compound & system & method & remark & result \\
\hline
low-density amorphous InGaZnO$_{4}$ (5.24 g/cm³) & Ga atom (bonded to 4 O; 3.76 Å from the defect) at an O vacancy holding one H (charge +1; as H on metal; the missing O was bonded to 1 In and 2 Zn; nearest metals Zn at 1.8 Å, In at 2.2 Å, Zn at 2.9 Å, Ga at 3.1 Å and Ga at 3.2 Å) & LAK on r2SCAN geometries & such values missed their lab check; a learned potential made the glass & C_Q(⁷¹Ga) 17.5 MHz \\
amorphous Ga2O3 & Ga atom (bonded to 5 O; 3.98 Å from the defect) at interstitial H (charge -1; as a hydroxyl; nearest metals Ga at 2.4 Å, Ga at 2.7 Å, Ga at 3.6 Å, Ga at 3.7 Å and Ga at 3.7 Å) & r²SCAN & such values missed their lab check; a learned potential made the glass; metals trap two of the electrons, and in HSE06 such forms are almost never as stable as charge +1 & C_Q(⁷¹Ga) 16.6 MHz; electric field gradient asymmetry parameter 0.16 \\
amorphous In-Ga-Zn-O (In:Ga:Zn = 1:1:2) & Ga atom (bonded to 4 O; 3.32 Å from the defect) at an O vacancy holding one H (charge +1; as H on metal; the missing O was bonded to 1 In, 1 Ga and 2 Zn; nearest metals Zn at 1.6 Å, In at 2.0 Å, Ga at 2.5 Å, Zn at 3.1 Å and Zn at 3.3 Å) & LAK on r2SCAN geometries & such values missed their lab check; a learned potential made the glass; includes a lasting rearrangement of the glass & C_Q(⁷¹Ga) 11.8 MHz \\
amorphous In-Ga-Zn-O (In:Ga:Zn = 1:3:2) & Ga atom (bonded to 4 O; 3.93 Å from the defect) at an O vacancy (charge 0; the missing O was bonded to 1 In, 1 Ga and 1 Zn; nearest metals Zn at 1.7 Å, In at 2.0 Å, Ga at 2.6 Å, Zn at 3.2 Å and Ga at 3.6 Å) & LAK on r2SCAN geometries & such values missed their lab check; a learned potential made the glass & C_Q(⁷¹Ga) 9.8 MHz \\
amorphous In-Ga-Zn-O (In:Ga:Zn = 2:1:1) & Ga atom (bonded to 6 O; 2.52 Å from the defect) at interstitial H (charge +1; as a hydroxyl; nearest metals Ga at 2.3 Å, In at 2.4 Å, Ga at 2.5 Å, Ga at 2.8 Å and In at 3.0 Å) & LAK on r2SCAN geometries & such values missed their lab check; a learned potential made the glass & C_Q(⁷¹Ga) 12.4 MHz \\